First-principles data

| Formula | Case | Theory | Remark | Result |
|---|---|---|---|---|
| unsupported (101) thin film of polar orthorhombic HfO2 (space group Pmn21) with a thickness of 8 metal-atom layers | indices referred to a 3.4 × 5.1 × 3.8 Å cell, clean surfaces, faces labeled by the as-cut polarization | HSE06 on r2SCAN+rVV10 geometries | not checked against measurements; the film left that phase as it relaxed, and what it became depends on the search | slab energy in excess of the bulk crystal divided by the total area of both surfaces 1.485 J/m2; energy with respect to the bulk monoclinic (P21/c) phase 438.3 meV per cation; vacuum level difference between the polar faces (positive minus negative) 0.13 eV |
| a free-standing (011) film of 8 cation layers cut from polar orthorhombic (Pca21) Hf0.5Zr0.5O2 | polar axis c, Hf and Zr in alternate planes, in-plane lattice relaxed, with areas as cut, bare, faces named by its polarization as cut | r2SCAN on r2SCAN+rVV10 geometries | not checked against measurements; the film left that phase as it relaxed, and what it became depends on the search | slab energy in excess of the bulk crystal divided by the total area of both surfaces 1.082 J/m2; energy with respect to the bulk monoclinic (P21/c) phase 370.9 meV per cation; vacuum level difference between the polar faces (positive minus negative) 0.00 eV |
| free-standing ZrO2 slab (parent phase: cubic Fm-3m, orientation: (110), cation layers: 8) | after adsorption of 3 H2O per 36 Å² on each of the two surfaces | r2SCAN on r2SCAN+rVV10 geometries | not checked against measurements; the film left that phase as it relaxed, and what it became depends on the search | slab energy in excess of the bulk crystal and free H2O at 0 K, divided by the total area of both surfaces -0.565 J/m2; energy with respect to the bulk monoclinic (P21/c) phase and isolated H2O at 0 K 6.7 meV per cation |